PBE0-D3(BJ)/SMD//B3LYP-D4 predicts that the aqueous cleavage of the Ga-As bond of Ga(OH)2(H2O)-AsH2 (a cluster model of GaAs) by H3PO4 (3 further explicit waters, etchant at 1 mol/L, a path on which the metal first binds the new group) (remark: this method missed its lab check; the metal has fewer neighbors than in many solids, so may react far more easily than its film; the metal may hold too few waters; ωB97M-V's barriers on metals are below measured ones) has a ΔG‡ at 25 °C (maximum rise in G from the reactants or any prior minimum) of 61.7 kJ mol⁻¹ and a log₁₀(k_TST/s⁻¹) per bond (25 °C, [etchant] = 1 M) of 2.0. rev-vdW-DF2 + harmonic transition-state theory predicts that H out-diffusion at Si-terminated IrSi(011) (axes b < a < c, 1.3 H atoms/nm², from its most stable site 2.15 to 4.3 Å deep to that up to 2.15 Å deep, no tunneling) (remark: not checked against measurements; a whole plane shifted sideways, so it may depend on the slab's size) has a log10 k (k in s⁻¹) at 200 °C of 8.8, a log10 k (k in s⁻¹) at 300 °C of 9.5 and a log10 k (k in s⁻¹) at 400 °C of 10.0. LAK predicts that Hf5Sn4 in P6_3/mcm, No. 193 (after r2SCAN structural relaxation) has a G/A (ballistic) across (0001) of 0.429 ×10¹⁵ S/m², a G/A (ballistic) across (10-10) of 0.265 ×10¹⁵ S/m², a G/A (ballistic) across (11-20) of 0.269 ×10¹⁵ S/m² and a G/A (ballistic) across (10-11) of 0.383 ×10¹⁵ S/m². PBEsol (partly with r2SCAN force constants) + T-matrix and Boltzmann transport predicts that a substitutional carbon impurity at the boron site in zinc-blende boron monophosphide in F-43m, No. 216 (charge state q = 0, spin S = 1/2, defect density 1×10²⁰ cm⁻³) (remark: the same calculation in r2SCAN missed its lab check; leaves out scattering by the defect's spin or reorientation; from a small supercell, whose images affect the defect strongly; sensitive to a small gap between the defect's levels) has a mean phonon-defect scattering rate at 1.5 THz (force-constant perturbation only) of 0.0067 ns⁻¹, a mean phonon-defect scattering rate at 2 THz (force-constant perturbation only) of 0.021 ns⁻¹, a mean phonon-defect scattering rate at 3 THz (force-constant perturbation only) of 0.11 ns⁻¹, a mean phonon-defect scattering rate at 4 THz (force-constant perturbation only) of 0.37 ns⁻¹, a mean phonon-defect scattering rate at 6 THz (force-constant perturbation only) of 2.8 ns⁻¹ and a mean phonon-defect scattering rate at 8 THz (force-constant perturbation only) of 7.0 ns⁻¹. rev-vdW-DF2 gives the CHCHCH* fragmentation step giving C2H2* + CH* on a θ-CuAl2(001) slab terminated by Al (remark: a much lower path may exist) a breaking C–C bond length in the transition state of 2.13 Å, an imaginary frequency of the transition state (magnitude, rigid slab) of 336 cm⁻¹, a net charge on the adsorbate at the saddle point (Bader partitioning) of -3.29 e and a zero-point energy correction to the forward activation energy of -0.10 eV. ωB97M-V//ωB97X-D3(BJ) predicts that the gas-phase ion-pair formation e⁻ + SiHBr2I → SiHBr2⁺ + I⁻ + e⁻ (remark: not checked against measurements) has a thermodynamic threshold (T = 0 K) of 7.66 eV. HSE06 gives oxygen in an interstitial position paired with sulfur at a substitutional site in elemental silicon (defect charge +1, electron spin 1/2, point symmetry ~C1) a sum of O atomic spin populations of 0.00 electrons, a sum of S atomic spin populations of 0.06 electrons and a sum of Si atomic spin populations of 0.93 electrons. LDA predicts that Pca2₁ Hf0.5Zr0.5O2 with 9.38% Ti on the cation sites (zero stress, single Zr15Hf14Ti3O64 SQS cell, homogeneous polarization switching with polar and spacer layers interchanged) (remark: not checked against measurements) has an energy of the polarization-reversed state with respect to the starting state, for a fixed dopant arrangement of 0.3 meV per formula unit and a spontaneous polarisation along c, taken as half the switched charge of 56.5 μC/cm². ωB97M-V//ωB97X-D3(BJ) predicts that the gas-phase dissociation ZrCl3(NEtMe) → ZrCl3 + NEtMe (remark: not checked against measurements) has a bond strength (BDE, 0 K) of 3.83 eV. r2SCAN on r2SCAN+rVV10 geometries predicts that a C atom (bonded to 3 H and N; C-N 1.44 Å; one of 7 alike) of intact adsorbed Sn(NMe2)4 on pristine surface of amorphous InGaZnO4 (adsorbate coverage of 0.86 per nm²) (remark: one small patch, and a learned potential made the glass) has a ground-state Bader charge of C of 0.43 e, a QTAIM charge of C in the presence of the core hole, including the hole's charge of -0.75 e, a number of electrons gained by the adsorbate on core-hole formation from Bader analysis, which overestimates the charge transfer of 0.20 and a spread of initial-state C 1s binding-energy shifts over like sites (maximum minus minimum) of 0.37 eV. HSE06 gives interstitial H near the interface of Al2O3 on Si(001) (1.5 Å into the amorphous Al2O3 from interface 2, the lower (001) face of Si against Al2O3, bonded to 1 O at charge +1, bonded to 1 Si at charge -1, Fermi level at the VBM of Si, against H2 molecules) (remark: one site in one model; not checked against measurements) a formation energy (q = +1) of -0.59 eV. r2SCAN+rVV10 gives bis(cyclopentadienyl)ruthenium adsorbed on a full inhibitor layer of butanethiol (bound by BuSH → C4H9S* + ½ H2; 5.7 per nm²) on bare Ru(0001) surface (1.57 nm² of surface per supercell) (remark: not checked against measurements) a molecular adsorption energy (negative if bound) of -0.52 eV. r²SCAN gives polar Pca2₁ ZrO2 containing La on 6.25% of cation sites together with compensating O-site vacancies on 1.56% of O sites (one Zr30La2O63 quasi-random supercell as a single-domain (111) film, equibiaxial strain of -3%, Voigt axes set with 1 on the long axis and 3 on the polarization vector counted from the fluorite structure) (remark: not checked against measurements) a stress-form piezoelectric constant (e33) of -2.30 C m⁻², a stress-form piezoelectric constant (e31) of -0.48 C m⁻², a stress-form piezoelectric constant (e32) of -2.96 C m⁻², a stress-form piezoelectric constant (e15) of 0.11 C m⁻² and a stress-form piezoelectric constant (e24) of 1.07 C m⁻². optB88-vdW//r2SCAN+rVV10 gives the reaction C4H11OSi* + H2O → SiMe3(OMe) + OH* at a full inhibitor layer of methoxytrimethylsilane (bound by SiMe3(OMe) → SiC4H11O* + ½ H2; 2.7 per nm²) on bare W(110) (1.48 nm² cell) (remark: r2SCAN+rVV10 missed its lab check on layers' densities and losses; some of the layer's molecules broke further as it was packed) an activation barrier from the adsorbed state of 0.56 eV, a ΔE‡ relative to the separated reactants of 0.21 eV, an energy of the adsorbed products relative to the separated reactants of -0.99 eV, a ΔE_rxn (separated reactants → separated products) of -0.42 eV and a desorption energy of the gaseous by-product of 0.57 eV. LAK ΔSCF on r2SCAN geometries gives an O atom (of a hydroxyl; neighbours Ga at 1.96 Å (which has 4 O), Zn at 1.99 Å (4 O), Zn at 2.14 Å (4 O); H at 1.017 Å; 1.02 Å from the defect) at interstitial H (charge -1; as a hydroxyl; nearest metals Ga at 2.4 Å, Zn at 2.5 Å, Zn at 2.5 Å, Zn at 2.7 Å and Ga at 2.7 Å) in amorphous In-Ga-Zn-O (In:Ga:Zn = 1:3:2) (remark: a learned potential made the glass; metals trap two of the electrons, and in HSE06 such forms are almost never as stable as charge +1; includes a lasting rearrangement of the glass; without the cell's charged background, about 0.2 eV higher per unit of positive charge) a core-electron binding energy shift ΔCEBE of O 1s from the O mean in the defect-free film of 1.72 eV. r2SCAN+rVV10 predicts that a free-standing (100) film of 6 cation layers cut from rutile (P42/mnm) TiO2 (2×2 cell, with 1 × (O replaced by 2 F) on each face per 54 Å² cell) (remark: not checked against measurements) has a magnitude of the in-plane cation–anion polar displacement at the film center of 0.045 Å and a magnitude of the out-of-plane cation off-centering relative to the anions at the slab center of 0.000 Å.